According to PBEsol, harmonic, hexagonal Ta3Nb3BeSn2 (P-62m) (element: Sn) has a DFT-PBEsol per-axis ⟨u²⟩^(1/2) of Sn at T = 298 K of 0.067 angstrom.
At the PBEsol, harmonic level, orthorhombic Nb2Sn (Cmcm) (element: Sn) shows a DFT-PBEsol per-axis ⟨u²⟩^(1/2) of Sn at T = 298 K of 0.066 angstrom.